Computed values

Calculations on a C atom (in C3H9O3Si; bonded to 3 H and O; one of 3 alike) of the adsorbed product of the step O-H* + SiPh(OMe)3 → O-Si(OMe)3* + C6H6 on (101) surface of α-cristobalite SiO2 with a single-silanol density of 4.9 nm⁻² (at a coverage of 0.61/nm²) with r2SCAN ΔSCF on r2SCAN+rVV10 geometries (remark: not checked against measurements; the product may have lower forms) yield a ΔEB(C 1s) relative to C bonded to 3 H and O in the free SiPh(OMe)3 molecule of 0.29 eV.
With PBEsol ΔSCF on r2SCAN geometries, we obtain for the complex formed by a W substitutional on Hf and a C substitutional on O in monoclinic hafnium(IV) oxide (charge +2, on the O site with 3 Hf at 2.04 to 2.14 Å, atom: C with 1 O at 1.48 Å, 1 W at 1.88 Å and 1 Hf at 2.33 Å, part of the defect) (remark: such values missed their lab check) a C 1s binding energy minus that of interstitial carbon in charge state +4 of -7.32 eV.